Simulation summary

zinc-blende SnGe
functional: AM05
D(E) averaged from about 0.2 eV below to about 0.2 eV above E$_F$: 0.043 states/eV per atom
relative energy vs. the P21 polymorph: -74.91 meV atom⁻¹

trigonal Mo-Ru-Co compound MoRu$_6$Co$_3$ [P3m1], biaxial ε$_∥$ = +3%, (10$\bar{1}$0) plane
functional: HSE06
remark: doubtful: the cells may be in different spin or electronic states, so their differences needn't come from the stated change
D(E) averaged from about 0.2 eV below to about 0.2 eV above E$_F$: 0.580 states/eV per atom
spin polarization near the Fermi level: -4.41 %
maximum spin magnetic moment on a single atom: 2.212 Bohr magnetons

Mg$_2$Ni$_3$Si Laves phase
functional: SCAN
D(E) averaged from about 0.2 eV below to about 0.2 eV above E$_F$: 0.381 states/eV per atom

tetragonal Ca-Mg-Au-Ga compound Ca$_2$MgAu$_4$Ga$_3$ [P$\bar{4}$m2]
functional: r2SCAN
D(E) averaged from about 0.2 eV below to about 0.2 eV above E$_F$: 0.432 states/eV per atom